cubic aluminum arsenide (AlAs) in #216, shear displacement of 1/6[11$\bar{2}$] across the (111) slip plane, glide set, ε$_{xx}$ = ε$_{yy}$ = −2% with z along the slip-plane normal | HSE06 on r2SCAN geometries (remark: not checked against measurements) | unstable SFE with out-of-plane relaxation only 1460 mJ/m² | generalised stacking fault energy at complete slip, with relaxation restricted to the normal direction 14.2 mJ/m²
cubic silicon (Si) in #227, shear displacement of 1/2[1$\bar{1}$0] across the (111) slip plane, shuffle-type slip, 2×10²⁰ h⁺/cm³ of free carriers | HSE06 on r2SCAN geometries (remark: not checked against measurements; the cell has little or no gap) | unstable stacking fault energy γ$_{usf}$ with in-plane relaxation also allowed 1821 mJ/m²
cubic BeCu in #221, shear displacement of 1/2[1$\bar{1}$1] across the (110) slip plane | PBEsol on r2SCAN geometries (remark: not checked against measurements) | unstable stacking fault energy γ$_{usf}$ with in-plane relaxation also allowed 723 mJ/m²
WSi2 in I4/mmm, slip by [100] on (011), between atomic planes 1.00 Å apart, under 3% tensile strain along the plane's normal, counting the work against that constant stress | DFT-r2SCAN (remark: not checked against measurements) | unstable SFE with out-of-plane relaxation only 1547 mJ/m² | position of the unstable stacking fault as a fraction of the slip vector (normal relaxation only) 0.5 | theoretical shear strength from the maximum slope of the γ-surface slip path, with relaxation only perpendicular to the slip plane 19.06 GPa
cubic rhodium aluminide (RhAl) in #221, [001](110) slip, ε$_{zz}$ = −3% (z ∥ plane normal), enthalpy at the corresponding fixed σ$_{zz}$ | PBEsol on r2SCAN geometries (remark: not checked against measurements) | unstable SFE with out-of-plane relaxation only 1902 mJ/m²
cubic AuCu$_3$ in #221, shear displacement of 1/2[1$\bar{1}$0] across the (111) slip plane, glide-plane interlayer distance 2.19 Å, biaxially compressed by 2% parallel to the slip plane | DFT-r2SCAN (remark: not checked against measurements) | unstable stacking fault energy γ$_{usf}$ with in-plane relaxation also allowed 272 mJ/m² | fractional slip displacement at the energy maximum, with lateral as well as normal relaxation 0.73
orthorhombic palladium monogermanide (PdGe) in #62, [010](101) slip, slip between adjacent atomic layers 1.60 Å apart, cell setting with b < a < c | LDA on r2SCAN geometries (remark: not checked against measurements) | unstable SFE with out-of-plane relaxation only 1038 mJ/m²
hexagonal silicon carbide (SiC) in #186, shear displacement of 1/3[2$\bar{1}$$\bar{1}$0] across the (0001) slip plane, 4H polytype, shuffle set, n = 10×10²⁰ cm⁻³ | PBEsol on r2SCAN geometries (remark: not checked against measurements) | unstable stacking fault energy γ$_{usf}$ with in-plane relaxation also allowed 3273 mJ/m²
orthorhombic hafnium disilicide (HfSi$_2$) in #63, [100](010) slip, interplanar spacing at the slip plane 1.55 Å, lattice parameters c < a < b | RPBE on r2SCAN geometries (remark: not checked against measurements) | unstable SFE with out-of-plane relaxation only 1683 mJ/m²
cubic gallium antimonide (GaSb) in #216, shear displacement of 1/6[11$\bar{2}$] across the (111) slip plane, glide set, free-hole concentration of 10×10²⁰ cm⁻³ | PBEsol on r2SCAN geometries (remark: not checked against measurements) | unstable SFE with out-of-plane relaxation only 866 mJ/m² | generalised stacking fault energy at complete slip, with relaxation restricted to the normal direction 40.3 mJ/m²
cubic zinc telluride (ZnTe) in #216, shear displacement of 1/6[11$\bar{2}$] across the (111) slip plane, glide set, 3% normal compression of the slip plane, enthalpy-type fault energy at the fixed normal stress this strain produces | DFT-r2SCAN (remark: not checked against measurements) | unstable SFE with out-of-plane relaxation only 712 mJ/m² | position of the unstable stacking fault as a fraction of the slip vector (normal relaxation only) 0.5 | theoretical shear strength from the maximum slope of the γ-surface slip path, with relaxation only perpendicular to the slip plane 9.61 GPa | generalised stacking fault energy at complete slip, with relaxation restricted to the normal direction 35.4 mJ/m²
cubic GaRu in #221, [001](110) slip | DFT-r2SCAN (remark: not checked against measurements; this method probably overstates the magnetism) | unstable SFE with out-of-plane relaxation only 724 mJ/m² | position of the unstable stacking fault as a fraction of the slip vector (normal relaxation only) 0.5 | theoretical shear strength from the maximum slope of the γ-surface slip path, with relaxation only perpendicular to the slip plane 10.15 GPa
hexagonal germanium (Ge) in #194, [0001](10$\bar{1}$0) slip, interplanar spacing 2.31 Å at the slip plane | PBEsol on r2SCAN geometries (remark: not checked against measurements) | unstable SFE with out-of-plane relaxation only 1012 mJ/m²
cubic zinc(II) selenide (ZnSe) in #216, shear displacement of 1/6[11$\bar{2}$] across the (111) slip plane, glide-set plane neighbouring an intrinsic fault, as for twin growth | PBEsol on r2SCAN geometries (remark: not checked against measurements) | unstable SFE with respect to the perfect crystal, out-of-plane relaxation only 760 mJ/m² | generalised planar fault energy at full slip, measured from the fault-free crystal, with relaxation restricted to the normal direction 18.4 mJ/m²
TiAl in P4/mmm, slip by 1/6[11-2] on (111) | PBEsol on r2SCAN geometries (remark: not checked against measurements) | unstable SFE with out-of-plane relaxation only 338 mJ/m² | generalised stacking fault energy at complete slip, with relaxation restricted to the normal direction 181 mJ/m²
cubic boron nitride (BN) in #216, shear displacement of 1/2[1$\bar{1}$0] across the (110) slip plane | HSE06 on r2SCAN geometries (remark: not checked against measurements; the true top may lie between two points) | unstable stacking fault energy γ$_{usf}$ with in-plane relaxation also allowed 6006 mJ/m²
tetragonal germania (GeO$_2$) in #136, [001](010) slip, interplanar spacing 0.49 Å at the slip plane | LDA on r2SCAN geometries (remark: not checked against measurements; the crystal came apart on this path, so it's no barrier to slip) | unstable stacking fault energy γ$_{usf}$ with in-plane relaxation also allowed 2549 mJ/m²
CdSe in F-43m, slip by 1/2[110] on (001), between atomic planes 1.53 Å apart | PBEsol on r2SCAN geometries (remark: not checked against measurements) | unstable stacking fault energy γ$_{usf}$ with in-plane relaxation also allowed 992 mJ/m²
cubic calcium fluoride (CaF$_2$) in #225, shear displacement of 1/2[1$\bar{1}$0] across the (110) slip plane, interplanar spacing 1.92 Å at the slip plane | LDA on r2SCAN geometries (remark: not checked against measurements) | unstable stacking fault energy γ$_{usf}$ with in-plane relaxation also allowed 1550 mJ/m²
CuPd in Pm-3m, slip by [001] on (100) | DFT-r2SCAN (remark: not checked against measurements) | unstable SFE with out-of-plane relaxation only 1229 mJ/m² | position of the unstable stacking fault as a fraction of the slip vector (normal relaxation only) 0.5 | theoretical shear strength from the maximum slope of the γ-surface slip path, with relaxation only perpendicular to the slip plane 14.92 GPa
hexagonal rhenium (Re) in #194, shear displacement of 1/3[$\bar{1}$2$\bar{1}$0] across the (10$\bar{1}$1) slip plane | DFT-r2SCAN (remark: not checked against measurements) | unstable stacking fault energy γ$_{usf}$ with in-plane relaxation also allowed 1205 mJ/m² | fractional slip displacement at the energy maximum, with lateral as well as normal relaxation 0.5
GaP in F-43m, slip by 1/2[1-10] on (111), in the shuffle set, under 3% tensile strain along the plane's normal, counting the work against that constant stress | DFT-r2SCAN (remark: not checked against measurements) | unstable stacking fault energy γ$_{usf}$ with in-plane relaxation also allowed 1462 mJ/m² | fractional slip displacement at the energy maximum, with lateral as well as normal relaxation 0.5
cubic cobalt aluminide (CoAl) in #221, shear displacement of 1/2[1$\bar{1}$1] across the (110) slip plane | DFT-r2SCAN (remark: not checked against measurements) | unstable stacking fault energy γ$_{usf}$ with in-plane relaxation also allowed 1493 mJ/m² | fractional slip displacement at the energy maximum, with lateral as well as normal relaxation 0.5
IrAl in Pm-3m, slip by 1/2[1-11] on (110) | DFT-r2SCAN (remark: not checked against measurements; the energy rises all the way to the end) | unstable SFE with out-of-plane relaxation only 1445 mJ/m² | position of the unstable stacking fault as a fraction of the slip vector (normal relaxation only) 1
hexagonal indium(III) nitride (InN) in #186, shear displacement of 1/3[$\bar{1}$2$\bar{1}$0] across the (10$\bar{1}$0) slip plane, interplanar spacing 2.05 Å at the slip plane | LDA on r2SCAN geometries (remark: not checked against measurements) | unstable SFE with out-of-plane relaxation only 1480 mJ/m²
cubic carbon (C) in #227, shear displacement of 1/2[1$\bar{1}$0] across the (111) slip plane, shuffle-type slip, 2×10²⁰ h⁺/cm³ of free carriers | PBEsol on r2SCAN geometries (remark: not checked against measurements) | unstable SFE with out-of-plane relaxation only 9655 mJ/m²
Be in P63/mmc, slip by 1/3[-1-123] on (11-22) | RPBE on r2SCAN geometries (remark: not checked against measurements) | unstable SFE with out-of-plane relaxation only 1866 mJ/m²
BAs in F-43m, slip by 1/2[1-10] on (111), in the shuffle set, under 3% compressive strain along the plane's normal, counting the work against that constant stress | LDA on r2SCAN geometries (remark: not checked against measurements) | unstable stacking fault energy γ$_{usf}$ with in-plane relaxation also allowed 2949 mJ/m²
CuAu in P4/mmm, slip by 1/2[1-10] on (111) | RPBE on r2SCAN geometries (remark: not checked against measurements) | unstable SFE with out-of-plane relaxation only 415 mJ/m²
cubic rhodium metal (Rh) in #225, shear displacement of 1/6[11$\bar{2}$] across the (111) slip plane, biaxially stretched by 2% in the plane | RPBE on r2SCAN geometries (remark: not checked against measurements) | unstable SFE with out-of-plane relaxation only 422 mJ/m² | generalised stacking fault energy at complete slip, with relaxation restricted to the normal direction 158 mJ/m²
Ta in Im-3m, slip by [001] on (100) | LDA on r2SCAN geometries (remark: not checked against measurements) | unstable SFE with out-of-plane relaxation only 2500 mJ/m²
cubic indium(III) arsenide (InAs) in #216, shear displacement of 1/2[1$\bar{1}$0] across the (111) slip plane, glide set | DFT-r2SCAN (remark: not checked against measurements) | unstable stacking fault energy γ$_{usf}$ with in-plane relaxation also allowed 1043 mJ/m² | fractional slip displacement at the energy maximum, with lateral as well as normal relaxation 0.25